Computed values

At the PBEsol level, InSiP in R3m shows an aggregate shear-wave velocity V$_S$ of 3.093 km/s and an elastic-constant Debye temperature T$_D$ of 358.1 K.
At the PBEsol level, tetragonal Tl$_2$TeO$_4$ in #139 shows a volume of 16.1 Å³/atom.
At the r²SCAN level, tetragonal Ni$_2$CoCuIn$_8$ in #89 shows a theoretical density of 8.605 g/cc, an average nearest-neighbor distance of 2.706 Å, a unit-cell parameter a of 6.403 Å, a lattice parameter c of 5.453 Å and a mean Co-site bond distance (CN = 10) of 2.728 Å.
According to PET-OMAD-S+D3(BJ) (machine-learned potential), trigonal Mg$_3$Cd$_3$Se$_4$Te$_2$ in #156 has an isotropic shear modulus μ (Hill approximation) of 11.50 GPa, a polycrystalline Young's modulus (Hill) of 31.92 GPa, a second-order elastic constant C$_{11}$ of 67.80 GPa, a second-order elastic constant C$_{12}$ of 40.47 GPa, a second-order elastic constant C$_{13}$ of 35.41 GPa and a second-order elastic constant C$_{33}$ of 70.78 GPa.
At the HSE06+D3 level, orthorhombic CO$_2$ (carbon dioxide) in #60 shows a theoretical bandgap energy of 8.34 eV.
At the HSE06 level, trigonal CaLaCu$_2$Pb$_2$ in #164 shows a volume of 24.9 Å³/atom.
According to PBEsol+SOC, trigonal Nb$_3$CrAl$_2$Ge$_2$ in #156 (remark: not the ground state) has a magnetization M of 0.17 μ_B/atom.
At the PBEsol+D3(BJ) level, Cd2SSeTe2Zn2 in #38 ((001)-plane biaxial strain: -2.4%, cell clamped out of plane) shows a hole conductivity effective mass (directional harmonic mean) of 0.196 mₑ.